First-principles data

LAK on r2SCAN geometries gives an O vacancy (charge +1; the missing O was bonded to 2 In and 1 Ga; nearest metals In at 2.3 Å, In at 2.4 Å, Ga at 2.9 Å, In at 3.0 Å and Zn at 3.4 Å) in In-Ga-Zn oxide (amorphous, 2:3:1 metal atomic ratio) (remark: not checked against measurements; a learned potential made the glass; it may ionize in a larger cell; this form is never the stable one in HSE06) a standard deviation of the full EPR spectrum due to In, Ga and H hyperfine splittings of 621.6 mT, a standard deviation of the full EPR spectrum due to In, Ga and H hyperfine splittings excluding the largest-contributing nucleus of 32.8 mT and an unpaired-spin participation ratio relative to the cell size (about 170 atoms) of 0.035.
LAK on r2SCAN geometries gives an O vacancy (charge +1; the missing O was bonded to 2 Ga and 1 Zn; nearest metals Zn at 1.5 Å, Ga at 1.8 Å, Ga at 3.0 Å, Ga at 3.1 Å and Ga at 3.3 Å) in amorphous gallium-zinc oxide (1:1 Ga:Zn) (remark: not checked against measurements; a learned potential made the glass; this form is never the stable one in HSE06) a standard deviation of the full EPR spectrum due to In, Ga and H hyperfine splittings of 91.6 mT, a standard deviation of the full EPR spectrum due to In, Ga and H hyperfine splittings excluding the largest-contributing nucleus of 2.5 mT and an unpaired-spin participation ratio relative to the cell size (about 160 atoms) of 0.039.
DFT (r2SCAN) gives an O vacancy (charge +1; the missing O was bonded to 1 Ga and 3 Zn; nearest metals Ga at 1.8 Å, Zn at 1.9 Å, Zn at 2.3 Å, Zn at 2.7 Å and Zn at 3.0 Å) in In-Ga-Zn oxide (amorphous, 1:3:6 metal atomic ratio) (remark: not checked against measurements; a learned potential made the glass; this form is never the stable one in HSE06) a standard deviation of the full EPR spectrum due to In, Ga and H hyperfine splittings of 43.3 mT, a standard deviation of the full EPR spectrum due to In, Ga and H hyperfine splittings excluding the largest-contributing nucleus of 8.2 mT and an unpaired-spin participation ratio relative to the cell size (about 150 atoms) of 0.060.
LAK on r2SCAN geometries gives an O vacancy (charge +1; the missing O was bonded to 2 In, 1 Ga and 1 Zn; nearest metals In at 2.0 Å, Zn at 2.2 Å, Ga at 2.3 Å, In at 2.8 Å and Zn at 3.2 Å) in glassy InGaZnO4 (remark: not checked against measurements; a learned potential made the glass; it may ionize in a larger cell; this form is never the stable one in HSE06) a standard deviation of the full EPR spectrum due to In, Ga and H hyperfine splittings of 310.3 mT, a standard deviation of the full EPR spectrum due to In, Ga and H hyperfine splittings excluding the largest-contributing nucleus of 10.9 mT and an unpaired-spin participation ratio relative to the cell size (about 170 atoms) of 0.051.
DFT (r2SCAN) predicts that an O vacancy (charge +1; the missing O was bonded to 1 In, 1 Ga and 1 Zn; nearest metals Ga at 1.6 Å, In at 2.3 Å, Zn at 2.6 Å, Ga at 3.4 Å and Zn at 3.5 Å) in In-Ga-Zn oxide (amorphous, 2:1:1 metal atomic ratio) (remark: not checked against measurements; a learned potential made the glass; this form is never the stable one in HSE06) has a standard deviation of the full EPR spectrum due to In, Ga and H hyperfine splittings of 77.8 mT, a standard deviation of the full EPR spectrum due to In, Ga and H hyperfine splittings excluding the largest-contributing nucleus of 25.6 mT and an unpaired-spin participation ratio relative to the cell size (about 170 atoms) of 0.036.
HSE06 on r2SCAN geometries predicts that an O vacancy (charge +1; the missing O was bonded to 1 In and 2 Ga; nearest metals Ga at 2.0 Å, In at 2.1 Å, Ga at 2.6 Å, Ga at 2.9 Å and In at 3.6 Å) in amorphous indium-gallium oxide (2:1 In:Ga) (remark: not checked against measurements; a learned potential made the glass; the structure isn't a minimum in HSE06; it may ionize in a larger cell; this form is never the stable one in HSE06) has a standard deviation of the full EPR spectrum due to In, Ga and H hyperfine splittings of 269.4 mT, a standard deviation of the full EPR spectrum due to In, Ga and H hyperfine splittings excluding the largest-contributing nucleus of 65.4 mT and an unpaired-spin participation ratio relative to the cell size (about 180 atoms) of 0.066.
DFT (r2SCAN) gives an O vacancy (charge +1; the missing O was bonded to 3 In; nearest metals In at 2.1 Å, In at 2.3 Å, In at 3.0 Å, Zn at 3.4 Å and Zn at 3.4 Å) in In-Ga-Zn oxide (amorphous, 3:1:2 metal atomic ratio) (remark: not checked against measurements; a learned potential made the glass; it may ionize in a larger cell; this form is never the stable one in HSE06) a standard deviation of the full EPR spectrum due to In, Ga and H hyperfine splittings of 441.9 mT, a standard deviation of the full EPR spectrum due to In, Ga and H hyperfine splittings excluding the largest-contributing nucleus of 51.1 mT and an unpaired-spin participation ratio relative to the cell size (about 170 atoms) of 0.039.
LAK on r2SCAN geometries gives an O vacancy (charge +1; the missing O was bonded to 1 In and 3 Zn; nearest metals Zn at 2.0 Å, In at 2.0 Å, Zn at 2.3 Å, Zn at 2.4 Å and Zn at 3.6 Å) in amorphous In-Zn oxide (In:Zn = 1:5) (remark: not checked against measurements; a learned potential made the glass; this form is never the stable one in HSE06) a standard deviation of the full EPR spectrum due to In, Ga and H hyperfine splittings of 100.5 mT, a standard deviation of the full EPR spectrum due to In, Ga and H hyperfine splittings excluding the largest-contributing nucleus of 4.4 mT and an unpaired-spin participation ratio relative to the cell size (about 150 atoms) of 0.094.
DFT (r2SCAN) gives an O vacancy (charge +1; the missing O was bonded to 1 In and 2 Ga; nearest metals Ga at 1.8 Å, In at 2.0 Å, Ga at 2.5 Å, Ga at 3.4 Å and Ga at 3.5 Å) in amorphous indium-gallium oxide (1:5 In:Ga) (remark: not checked against measurements; a learned potential made the glass) a standard deviation of the full EPR spectrum due to In, Ga and H hyperfine splittings of 392.3 mT, a standard deviation of the full EPR spectrum due to In, Ga and H hyperfine splittings excluding the largest-contributing nucleus of 25.0 mT and an unpaired-spin participation ratio relative to the cell size (about 180 atoms) of 0.042.
LAK on r2SCAN geometries gives interstitial H (charge 0; as H on metal; nearest metals Zn at 1.7 Å, Zn at 1.8 Å, Zn at 3.0 Å, Zn at 3.1 Å and Zn at 3.3 Å) in amorphous gallium-zinc oxide (1:5 Ga:Zn) (remark: not checked against measurements; a learned potential made the glass; this form is never the stable one in HSE06) a standard deviation of the full EPR spectrum due to In, Ga and H hyperfine splittings of 8.5 mT, a standard deviation of the full EPR spectrum due to In, Ga and H hyperfine splittings excluding the largest-contributing nucleus of 1.0 mT and an unpaired-spin participation ratio relative to the cell size (about 150 atoms) of 0.077.
DFT (r2SCAN) predicts that an O vacancy (charge +1; the missing O was bonded to 2 Ga and 1 Zn; nearest metals Ga at 1.5 Å, Ga at 1.8 Å, Zn at 2.0 Å, In at 3.2 Å and Zn at 3.2 Å) in In-Ga-Zn oxide (amorphous, 1:1:2 metal atomic ratio) (remark: not checked against measurements; a learned potential made the glass; the structure isn't a minimum in HSE06; this form is never the stable one in HSE06) has a standard deviation of the full EPR spectrum due to In, Ga and H hyperfine splittings of 49.1 mT, a standard deviation of the full EPR spectrum due to In, Ga and H hyperfine splittings excluding the largest-contributing nucleus of 16.7 mT and an unpaired-spin participation ratio relative to the cell size (about 160 atoms) of 0.057.
HSE06 on r2SCAN geometries predicts that an O vacancy (charge +1; the missing O was bonded to 1 Ga and 3 Zn; nearest metals Ga at 1.9 Å, Zn at 2.2 Å, Zn at 2.3 Å, Zn at 2.5 Å and Zn at 3.5 Å) in amorphous gallium-zinc oxide (1:2 Ga:Zn) (remark: not checked against measurements; a learned potential made the glass; it may ionize in a larger cell; this form is never the stable one in HSE06) has a standard deviation of the full EPR spectrum due to In, Ga and H hyperfine splittings of 107.2 mT, a standard deviation of the full EPR spectrum due to In, Ga and H hyperfine splittings excluding the largest-contributing nucleus of 1.2 mT and an unpaired-spin participation ratio relative to the cell size (about 160 atoms) of 0.031.